DFT results

Cr3Si-type Nb3Si, -1.5% biaxial strain in the (001) plane by OFR2 => D(E) averaged from about 0.2 eV below to about 0.2 eV above E_F 1.207 states/eV per atom, mean biaxial stress (tension positive) -5.435 GPa
Bi6In2N (Fm-3m) by AM05 (remark: doubtful) => D(E) averaged from about 0.2 eV below to about 0.2 eV above E_F 0.593 states/eV per atom
FeCo2Ga4 (I4/mmm), -1.2% biaxial strain in the (001) plane by DFT-PBEsol (remark: doubtful) => D(E) averaged from about 0.2 eV below to about 0.2 eV above E_F 0.556 states/eV per atom
BaInP (P63/mmc), on the lattice of BaAgP by optPBE-vdW => D(E) averaged from about 0.2 eV below to about 0.2 eV above E_F 0.396 states/eV per atom
Nb3V3Fe2 (Fmmm), Fmmm order with 50% unlike pairs by SCAN+rVV10 => D(E) averaged from about 0.2 eV below to about 0.2 eV above E_F 0.629 states/eV per atom
Au3Ni5 (I-4m2) by TM => D(E) averaged from about 0.2 eV below to about 0.2 eV above E_F 1.260 states/eV per atom, DOS spin polarization near E_F -73.09 %, largest on-site spin moment 0.581 μB
Sc3S (Cmcm), -1.5% uniaxial strain along [010] by DFT-PBEsol => D(E) averaged from about 0.2 eV below to about 0.2 eV above E_F 0.951 states/eV per atom, E(ε) − E(0) 1.410 meV per atom, stress along the uniaxial loading direction (positive for tension) -1.279 GPa
Zr4PtCu (I422), +1% biaxial strain in the (100) plane by DFT-HSE06 => D(E) averaged from about 0.2 eV below to about 0.2 eV above E_F 0.644 states/eV per atom
yttrium hypocarbide electride, +3.38% shear strain between [11-20] and [0001] by DFT-PBEsol => D(E) averaged from about 0.2 eV below to about 0.2 eV above E_F 0.924 states/eV per atom, average v_F 2.287 10⁵ m/s, E(ε) − E(0) 0.838 meV per atom, σ_shear 0.389 GPa
beta-chromium heminitride (P-31m) by LAK => D(E) averaged from about 0.2 eV below to about 0.2 eV above E_F 0.985 states/eV per atom
Cr6RuPd (Pm-3) by OFR2 => D(E) averaged from about 0.2 eV below to about 0.2 eV above E_F 1.199 states/eV per atom
PuRh2Si2 (I4/mmm), +3% biaxial strain in the (100) plane, other dimensions held by DFT-HSE06 (remark: not the ground state) => D(E) averaged from about 0.2 eV below to about 0.2 eV above E_F 0.306 states/eV per atom, DOS spin polarization near E_F -1.63 %, largest on-site spin moment 4.923 μB
Pd3TeSSe4 (P3m1), +1% biaxial strain in the (0001) plane by DFT-r2SCAN => D(E) averaged from about 0.2 eV below to about 0.2 eV above E_F 0.418 states/eV per atom
W6TeS3 (Amm2) by rVV10 => D(E) averaged from about 0.2 eV below to about 0.2 eV above E_F 0.715 states/eV per atom
ZrW2TiC4 (C2/m) by BLYP => D(E) averaged from about 0.2 eV below to about 0.2 eV above E_F 0.338 states/eV per atom
La3RhSe2 (I4/mmm) by TM => D(E) averaged from about 0.2 eV below to about 0.2 eV above E_F 0.812 states/eV per atom
CaFe5 (P6/mmm) by DFT (LDA) => D(E) averaged from about 0.2 eV below to about 0.2 eV above E_F 1.133 states/eV per atom, DOS spin polarization near E_F -29.56 %, largest on-site spin moment 2.357 μB
Sc4TiCd5 (P4/mmm), -1% biaxial strain in the (110) plane by HISS => D(E) averaged from about 0.2 eV below to about 0.2 eV above E_F 0.460 states/eV per atom, DOS spin polarization near E_F -5.13 %, largest on-site spin moment 1.232 μB
Mo2SnC (R3m) by optB88-vdW => D(E) averaged from about 0.2 eV below to about 0.2 eV above E_F 0.713 states/eV per atom, average v_F 3.889 10⁵ m/s
TaRh5 (Cmmm), +1% biaxial strain in the (010) plane, other dimensions held by r²SCAN+SOC => D(E) averaged from about 0.2 eV below to about 0.2 eV above E_F 0.764 states/eV per atom
Ni3Co3Ga2 (Pmmm), +3.6% biaxial strain in the (001) plane by DFT-r2SCAN => D(E) averaged from about 0.2 eV below to about 0.2 eV above E_F 0.759 states/eV per atom, DOS spin polarization near E_F -65.75 %, largest on-site spin moment 1.889 μB
Mg7Pb (P-6m2) by DFT-r2SCAN => D(E) averaged from about 0.2 eV below to about 0.2 eV above E_F 0.417 states/eV per atom
HfGaIr2 (Fm-3m), on the lattice of HfMnIr2 by OFR2 => D(E) averaged from about 0.2 eV below to about 0.2 eV above E_F 1.009 states/eV per atom, average v_F 2.667 10⁵ m/s
zeta′-Au5Sn, +4.5% shear strain between [0001] and [1-100] by DFT-PBEsol => D(E) averaged from about 0.2 eV below to about 0.2 eV above E_F 0.279 states/eV per atom, σ_shear 1.550 GPa
Co2PtNi3 (P3m1), -3.6% biaxial strain in the (0001) plane, other dimensions held by DFT-r2SCAN => D(E) averaged from about 0.2 eV below to about 0.2 eV above E_F 0.968 states/eV per atom, DOS spin polarization near E_F -73.94 %, largest on-site spin moment 2.016 μB
BaYBi (I4/mmm) by HSE12s => D(E) averaged from about 0.2 eV below to about 0.2 eV above E_F 0.985 states/eV per atom
PdO2F5 (P1), at 1.5 GPa by optB88-vdW => D(E) averaged from about 0.2 eV below to about 0.2 eV above E_F 0.684 states/eV per atom
CaNi3Si2 (P6/mmm) by DFT-HSE06 => D(E) averaged from about 0.2 eV below to about 0.2 eV above E_F 0.431 states/eV per atom
Ti4AuAsO2 (P-6m2) by DFT (LDA) => D(E) averaged from about 0.2 eV below to about 0.2 eV above E_F 0.474 states/eV per atom
ScTiPd6 (P4/mmm), +1% biaxial strain in the (001) plane by OFR2 (remark: doubtful) => D(E) averaged from about 0.2 eV below to about 0.2 eV above E_F 0.511 states/eV per atom
InGaAsSb (P4/mmm), at 1.5 GPa by DFT-HSE06 => D(E) averaged from about 0.2 eV below to about 0.2 eV above E_F 0.438 states/eV per atom, average v_F 9.752 10⁵ m/s
W6NiGa (Pm-3) by DFT-r2SCAN => D(E) averaged from about 0.2 eV below to about 0.2 eV above E_F 0.527 states/eV per atom